Simulation summary

Crystal; Symmetry; System; Method; Remark; Electron effective mass [m_e]
Al2TeSe4; I4/m; -; GGA-PBEsol; doubtful; 0.25
FrLi2AgS2; C2/m, no. 12; -; r²SCAN; -; 0.46
SrAuSbTe3; P21/m, no. 11; -; GGA-PBEsol; -; 0.22
BeCdSnSiP4; I-4; -; HSE; -; 0.30
ordered SrTe1.5Se1.5; Cm, no. 8; -; AM05; -; 0.58
SnSiGeSe6; C2, no. 5; -; PBEsol+D3(BJ); -; 0.39
ordered ReS0.5SeTe0.5; P-1, no. 2; nanosheet, 1 layer; r²SCAN+D3(BJ); doubtful; 3.91
ordered MgTe0.25S0.75; Amm2, no. 38; -; r²SCAN; -; 0.28
CsIF; I4/mmm, no. 139; -; GGA-PBEsol; -; 0.86
Mg2Cd2Zn4Te5Se3; Pm; -; GGA-PBEsol; -; 0.10
SnPb2P2Se6; P3, no. 143; -; r²SCAN; -; 0.51
Cs2HfCl5I; I4mm, no. 107; -; mTASK; doubtful; 2.46
Ba2CN2Br2; C2/m, no. 12; -; DFT-LDA; -; 0.41
CuAl2AsSe2; F222; -; BEEF-vdW; -; 0.13
KNaBeGeCl6; R3, no. 146; -; GGA-PBEsol; -; 1.16
MgAs2O6; P-31m; -; r²SCAN+D3(BJ); -; 0.39
LiBa2CuP2; P-6m2; -; HISS; -; 0.58
ordered Cs0.2K0.8H; C2/m, no. 12; -; GAM; -; 0.60
SiC3O8; C2, no. 5; -; r²SCAN; -; 0.73
Cs2ZnSnSe4; I-42m, no. 121; -; r²SCAN+D3(BJ)+SOC; -; 0.57
BaGaTaO5; C2/c, no. 15; -; HSE12; -; 0.69
Cd2HgS2Se; Cmc21; -; GGA-PBEsol; -; 0.05
Cu2ZnSiS3Se; Ama2, no. 40; -; r²SCAN; -; 0.21
BaTa2Se2S4; Cm, no. 8; -; optB88-vdW; -; 0.90
Pd2GeO6; C2/m, no. 12; nanosheet, 1 layer; r²SCAN+D3(BJ)-ATM; -; 1.51
Y3ScAl4O12; Pm, no. 6; -; r²SCAN+D3(BJ)-ATM; -; 4.79
Al3B2P4As; Cm, no. 8; -; r²SCAN; doubtful; 0.37
cubic perovskite lanthanum aluminium oxide; -; -; HISS; -; 0.44
zinc telluride; R-3m, no. 166; nanosheet, 3 layers; mTASK; -; 0.12
Y3In3Se2S4; P1, no. 1; -; DFT-LDA; doubtful; 0.39
CdHgZnS3; C2, no. 5; -; r²SCAN; -; 0.22
Sr3SeTe2; P-3m1, no. 164; -; r²SCAN; doubtful; 0.37